First-principles data

[DFT (r2SCAN)] TmMo6Se8 (space group R-3): Tm 5d contribution to N(EF) in states per eV per Tm atom = 0.19, Mo 4d contribution to N(EF) in states per eV per Mo atom = 0.81, Se 4p contribution to N(EF) in states per eV per Se atom = 0.26
[hybrid DFT (HSE06)] hexagonal K5Hg3F12 (space group P-62m): computed band gap Eg = 0.00 eV
[r²SCAN+U] Ba3Fe2TiO9 (space group P-3m1): shortest Ti–O distance = 1.87 angstrom, shortest Fe–O distance = 1.89 angstrom, shortest Ba–O distance = 2.83 angstrom
[DFT (r2SCAN)] trigonal YbZn2P2 (space group P-3m1): absorptance averaged over the solar spectrum in the opaque limit = 66 %, visible transmittance T_vis at a film thickness of 10 nm = 52 %, energy width ΔE of the hyperbolic window = 0.00 eV, average interband ε₂ between 800 and 2500 nm = 6.5